Computed values

With ωB97M-V//ωB97X-D3(BJ), we obtain for the gas-phase dissociative ionization e⁻ + SiI(NMe2)2 → SiI(NMe2) + NMe2⁺ + 2 e⁻ (remark: not checked against measurements; a ground state's spin is unsure; the ion is taken intact, though it has a lower isomer) a thermochemical threshold at 0 K of 10.73 eV. Calculations on the gas-phase dissociative electron attachment e⁻ + IrCp(CO)(SMe2) → IrCp(SMe2)⁻ + CO with B2GP-PLYP-D3(BJ)//ωB97X-D3(BJ) (remark: not checked against measurements) yield a thermochemical threshold at 0 K of 2.41 eV. Calculations on the gas-phase dissociative electron attachment e⁻ + Si(NMe2)3(OH) → Si(NMe2)2(OH)⁻ + NMe2 with r²SCAN-D4//ωB97X-D3(BJ) (remark: not checked against measurements) yield a thermochemical threshold at 0 K of 2.95 eV. With r²SCAN-D4//ωB97X-D3(BJ), we obtain for the gas-phase dissociative electron attachment e⁻ + Cu(acac)(CO) → Cu(acac)⁻ + CO (acac: acetylacetonato) (remark: not checked against measurements) a thermochemical threshold at 0 K of 1.56 eV.